## monoclinic NbSe2Cl2 (C2/m)
r2SCAN+rVV10, averaged at 300 K results
mean hole effective mass m_h*: 1.77 mₑ

## monoclinic ZnH2C4O6 (C2), element: C
r2SCAN, with a core hole results
mean C 1s core-level binding energy from core-hole calculations: 286.16 eV
ΔE_B of C 1s (max − min over sites): 5.31 eV

## tetragonal La2AcTl (P4/mmm)
r2SCAN+rVV10 results
ΔH_f: -0.29 eV atom⁻¹

## tetragonal PdAg2Au (P4/mmm)
r²SCAN results
density ρ: 12.94 g/cm³
energy above the convex hull of competing phases: -9 meV atom⁻¹
cohesion energy: 3.43 eV atom⁻¹
density of states at the Fermi level: 0.28 per eV per atom